crystal	space group	case	functional	remark	E<sub>vac</sub> − E<sub>CBM</sub> [eV]
Sr2CuP2O8	C2/m	(001) surface, 6.3 Å film	PBEsol+SOC	not the ground state	4.97